{"formula": "MgO", "case": "substitutional rhodium impurity at the magnesium site (Rh_Mg), optimal growth conditions for doping, Rh at 0 eV and Mg at -4.43 eV on a chemical-potential scale where the pure elements are 0", "xc": "r2SCAN with HSE06 band edges", "remark": "an unsure finite-size correction; not checked against measurements", "formation energy (charge +3, Fermi level at VBM) [eV]": -3.41}
{"formula": "B20 RuSi", "case": "copper interstitial defect (Cu_i), dopant-favourable growth limit, μ_Cu − μ_Cu(elemental) = 0 eV", "xc": "r2SCAN with HSE06 band edges", "remark": "an unsure finite-size correction; a lower state may be missing; not checked against measurements", "formation energy (charge +1, Fermi level at VBM) [eV]": 3.12, "formation energy (charge 0, Fermi level at VBM) [eV]": 3.61, "formation energy with the Fermi level at midgap [eV]": 3.49}